{"formula": "Nb", "sg": "Pnma, no. 62", "measured": "Nb (Im-3m): shear modulus = 37 GPa, Young's modulus = 105 GPa (293 K, isotropic aggregate)", "xc": "r2SCAN meta-GGA", "elastic shear modulus [GPa]": 32, "Young modulus [GPa]": 91}
{"formula": "VS", "sg": "P63/mmc, no. 194", "xc": "r2SCAN meta-GGA", "elastic shear modulus [GPa]": 66, "Young modulus [GPa]": 162}
{"formula": "SrTa4O11", "sg": "P6322", "case": "no spin", "xc": "r2SCAN meta-GGA", "elastic shear modulus [GPa]": 36.6, "Young modulus [GPa]": 103}
{"formula": "Ba2Sc8Co3Ir5", "sg": "I4/mmm, no. 139", "xc": "r2SCAN meta-GGA", "elastic shear modulus [GPa]": 30, "Young modulus [GPa]": 70}
{"formula": "Sr2Ga2Ge2O", "sg": "P63/mmc, no. 194", "xc": "r2SCAN+rVV10", "elastic shear modulus [GPa]": 46, "Young modulus [GPa]": 110}
{"formula": "rock-salt MgS", "sg": "Fm-3m", "xc": "r2SCAN meta-GGA", "elastic shear modulus [GPa]": 58, "Young modulus [GPa]": 139}
{"formula": "La3InN2", "sg": "P63/mmc, no. 194", "xc": "r2SCAN meta-GGA", "elastic shear modulus [GPa]": 30, "Young modulus [GPa]": 80}
{"formula": "GdTi4C2O4", "sg": "Cmcm, no. 63", "xc": "r2SCAN meta-GGA", "elastic shear modulus [GPa]": 142, "Young modulus [GPa]": 350}
{"formula": "Cu11Mg2BeInSn5Te20", "sg": "I-4, no. 82", "xc": "r2SCAN meta-GGA", "elastic shear modulus [GPa]": 22, "Young modulus [GPa]": 56}
{"formula": "NaNd2Co2Si2", "sg": "I4/mmm, no. 139", "xc": "GGA-PBEsol", "elastic shear modulus [GPa]": 30, "Young modulus [GPa]": 71}
{"formula": "CoAl2", "sg": "Fd-3m, no. 227", "xc": "r2SCAN meta-GGA", "elastic shear modulus [GPa]": 85, "Young modulus [GPa]": 212}
{"formula": "Sc5Nb6N12", "sg": "R-3m, no. 166", "xc": "r2SCAN meta-GGA", "elastic shear modulus [GPa]": 190, "Young modulus [GPa]": 464}
{"formula": "TiNb2MoC4", "sg": "P21/m, no. 11", "xc": "r2SCAN meta-GGA", "elastic shear modulus [GPa]": 210, "Young modulus [GPa]": 512}
{"formula": "Ba3Ca2As2Te2", "sg": "R-3m, no. 166", "xc": "r2SCAN+rVV10", "elastic shear modulus [GPa]": 21, "Young modulus [GPa]": 52}
{"formula": "ThPd2", "sg": "I4/mmm", "xc": "r2SCAN meta-GGA", "elastic shear modulus [GPa]": 50, "Young modulus [GPa]": 133}
{"formula": "GeSi3C4", "sg": "P-43m, no. 215", "xc": "r2SCAN+rVV10", "elastic shear modulus [GPa]": 191, "Young modulus [GPa]": 445}
{"formula": "Pd5GaAs", "sg": "P4/mmm", "xc": "r2SCAN meta-GGA", "elastic shear modulus [GPa]": 65, "Young modulus [GPa]": 173}
{"formula": "Sc3Mg2Mo6In4C6", "sg": "P-3c1, no. 165", "xc": "r2SCAN meta-GGA", "elastic shear modulus [GPa]": 45, "Young modulus [GPa]": 121}
{"formula": "LaYbTiN3", "sg": "C2/c", "xc": "r2SCAN meta-GGA", "elastic shear modulus [GPa]": 55, "Young modulus [GPa]": 142}
{"formula": "HfZr3C4", "sg": "R-3m, no. 166", "xc": "r2SCAN meta-GGA", "elastic shear modulus [GPa]": 177, "Young modulus [GPa]": 424}
{"formula": "Lu3SnNb3WO16", "sg": "P2", "xc": "r2SCAN meta-GGA", "elastic shear modulus [GPa]": 51, "Young modulus [GPa]": 133}
{"formula": "Co4Pt5", "sg": "I4/mmm", "xc": "r2SCAN meta-GGA", "elastic shear modulus [GPa]": 89, "Young modulus [GPa]": 236}
{"formula": "WNi6Sn", "sg": "Pmm2", "xc": "r2SCAN meta-GGA", "elastic shear modulus [GPa]": 77, "Young modulus [GPa]": 207}
{"formula": "Li2Ag4Ca3Mg3F18", "sg": "P4/mmm, no. 123", "xc": "r2SCAN+rVV10", "elastic shear modulus [GPa]": 39, "Young modulus [GPa]": 101}
{"formula": "Ta2ReB2", "sg": "Pmmn, no. 59", "xc": "GGA-PBEsol", "elastic shear modulus [GPa]": 206, "Young modulus [GPa]": 510}
{"formula": "Si3As2H6", "sg": "I213", "xc": "r2SCAN meta-GGA", "elastic shear modulus [GPa]": 2, "Young modulus [GPa]": 5}
{"formula": "Ni3Pb2Sn", "sg": "P-3m1, no. 164", "xc": "r2SCAN meta-GGA", "elastic shear modulus [GPa]": 12, "Young modulus [GPa]": 32}
{"formula": "ScTiNiSi2", "sg": "Pmmn", "xc": "r2SCAN meta-GGA", "elastic shear modulus [GPa]": 96, "Young modulus [GPa]": 235}
{"formula": "Tl5Cu4Sc10S20", "sg": "P2/m, no. 10", "xc": "r2SCAN+rVV10", "elastic shear modulus [GPa]": 31, "Young modulus [GPa]": 78}
{"formula": "Pr2Si2S7", "sg": "P21/c, no. 14", "xc": "r2SCAN meta-GGA", "elastic shear modulus [GPa]": 9, "Young modulus [GPa]": 26}
{"formula": "NdRuSiH", "sg": "P4/nmm, no. 129", "xc": "r2SCAN meta-GGA", "elastic shear modulus [GPa]": 68, "Young modulus [GPa]": 165}
{"formula": "Sr3Bi2Al2O3", "sg": "R32, no. 155", "xc": "r2SCAN meta-GGA", "elastic shear modulus [GPa]": 30, "Young modulus [GPa]": 75}